DFT results

When V4Mo (R-3m, no. 166) (at 12 GPa) is calculated with rev-vdW-DF2, the V/N is 13.0 Å³ per atom.

When AlB2N3 (I-4m2, no. 119) (at 6 GPa) is calculated with GW (G0W0@HSE06), the calculated bandgap is 5.08 eV.

When silyl bromide (SiH3Br) (Cmc21, no. 36) (at 4 GPa) is calculated with rVV10, the lowest ω_opt(Γ) (< 0 if imaginary) is 56.11 cm-1.

We ran DFT-HSE06 on W2PtIr (Amm2, no. 38) and found that its N(E) within ~0.2 eV of E_F is 0.459 states/eV per atom.

We ran PET-MAD-S 1.6+D3(BJ) (machine-learned potential) on cotunnite HfO2 (Pnma) (remark: without LO-TO splitting) and found that its highest-frequency Γ mode without LO–TO splitting is 714 cm-1. In experiments on HfO2 (monoclinic, P21/c), the highest zone-centre phonon is 774 cm⁻¹ (highest Raman-active mode, Raman spectroscopy).

When Al4N3P (I-42m, no. 121) is calculated with MACE-MPA-0 (machine-learned potential), the Hill-averaged shear modulus G_H is 77.17 GPa, the Hill Young's modulus E_H is 198.5 GPa, the elastic tensor component C11 is 219.1 GPa, the elastic tensor component C12 is 111.1 GPa, the elastic tensor component C13 is 132.0 GPa and the elastic tensor component C33 is 206.1 GPa.

We ran DFT-PBEsol on Au2In2PbSb (R3m, no. 160) and found that its lowest ω_opt(Γ) (< 0 if imaginary) is 29.11 cm-1.

We ran r2SCAN+D3(BJ) on Ca2PbBr6 (C2/m) (+1.2% biaxial strain in the (001) plane) and found that its lowest ω_opt(Γ) (< 0 if imaginary) is 13.71 cm-1.

We ran WC on K2LiP (R3m) and found that its CBM effective mass is 0.16 mₑ.

When α-ditantalum carbide (P-3m1, no. 164) ((11-20) biaxial strain, ε = +1.6%) is calculated with vdW-DF-C09 (remark: doubtful), the average band velocity magnitude at E_F is 3.866 10⁵ m/s.

We ran rVV10 on Ar (Pm-3n) (at 6 GPa) (remark: doubtful: two programs disagree under rVV10) and found that its lowest ω_opt(Γ) (< 0 if imaginary) is 60.08 cm-1.

We ran r2SCAN+D3(BJ) on CuF3 (C2/m) (-2.4% biaxial strain in the (001) plane) and found that its V/N is 11.6 Å³ per atom.

When BeZnTe2 (Pmc21, no. 26) is calculated with DFT-PBEsol, the static ε_r is 9.9.

We ran DFT-r2SCAN on Cs2AuAlH6 (Cm, no. 8) (remark: doubtful) and found that its CBM effective mass is 1.12 mₑ.

When Sn2GeSi5 (P-42m) is calculated with DFT-HSE06, the V/N is 23.8 Å³ per atom.

When VO2 (P63mc) is calculated with HSE06+D3(BJ), the maximum atom-resolved spin moment is 0.863 Bohr magnetons.